DFT results

r2SCAN+rVV10 gives MnGeO7S (P-3) a bulk modulus K of 69 GPa.

r2SCAN meta-GGA predicts that NaInH4 (Cmcm) has a bulk modulus K of 13 GPa.

r2SCAN meta-GGA predicts that ZrRb2Te3O12 (R-3m) has a bulk modulus K of 117 GPa.

DFT (PBEsol) predicts that Zn10Sc4Sr3 (P-6m2) has a bulk modulus K of 43 GPa.

r2SCAN+rVV10 gives Cs4Sb4TeS7 (P-1) a bulk modulus K of 18 GPa.

r2SCAN meta-GGA predicts that Mg4HgS5 (I-4) has a bulk modulus K of 59 GPa.

r2SCAN meta-GGA gives Ca3Os4Si4 (I4/mmm) a bulk modulus K of 86 GPa.

r2SCAN meta-GGA predicts that Ti7C6N (C2/m) has a bulk modulus K of 269 GPa.

r2SCAN meta-GGA predicts that SnZr3N (Cmcm) has a bulk modulus K of 144 GPa.

r2SCAN meta-GGA gives LaAgO2 (R-3m) a bulk modulus K of 99 GPa.

r2SCAN meta-GGA predicts that AlCu14Sc (Pmm2) has a bulk modulus K of 145 GPa.

r2SCAN meta-GGA gives Gd3Si2O6Cl5 (C2/m) a bulk modulus K of 54 GPa.

r2SCAN meta-GGA predicts that Al3Na (Cmcm) has a bulk modulus K of 49 GPa.

DFT (PBEsol) predicts that Re3W3Nb2N12 (P-62m) has a bulk modulus K of 255 GPa.

r2SCAN meta-GGA predicts that Zr2GaAl3 (P63/mmc) has a bulk modulus K of 121 GPa.

r2SCAN meta-GGA gives L12 AgCu3 a bulk modulus K of 142 GPa.

r2SCAN+rVV10 gives BaSe2 (I4/mcm) a bulk modulus K of 42 GPa.

r2SCAN meta-GGA predicts that NaHf2NS2 (P-3m1) has a bulk modulus K of 106 GPa.

r2SCAN+U gives Ni5O8 (R-3m) a bulk modulus K of 131 GPa.

DFT (PBEsol) predicts that ScIn3S6 (R3) has a bulk modulus K of 82 GPa.

r2SCAN+U gives V2O5 (P4/nmm) a bulk modulus K of 51 GPa. As measured, V2O5 (Pmmn) has a bulk modulus of 50 GPa.

r2SCAN+rVV10 gives GaBeZnCuS4 (P222_1) a bulk modulus K of 90 GPa.

r2SCAN meta-GGA gives Ta2Th2O9 (C222_1) a bulk modulus K of 194 GPa.

r2SCAN meta-GGA predicts that Fe2Sb (P4/nmm) has a bulk modulus K of 93 GPa.

r2SCAN meta-GGA predicts that Ru3Pa (Pm-3m) has a bulk modulus K of 235 GPa.

r2SCAN meta-GGA predicts that Sc3NiZn2N (Fd-3m) has a bulk modulus K of 124 GPa.

r2SCAN meta-GGA predicts that Hf8Sc7Pb6N12 (P-31m) has a bulk modulus K of 84 GPa.

r2SCAN meta-GGA predicts that ThBePO4N (P2_1/c) has a bulk modulus K of 164 GPa.

DFT (PBEsol) gives AlLuO3 (Pnma) a bulk modulus K of 212 GPa.

r2SCAN+rVV10 gives Al2Ga2CdSiSb6 (I-42d) a bulk modulus K of 55 GPa.

r2SCAN meta-GGA predicts that CaTe2O7 (Imma) has a bulk modulus K of 108 GPa.

r2SCAN+rVV10 predicts that LaRu2B2 (Fddd) has a bulk modulus K of 181 GPa.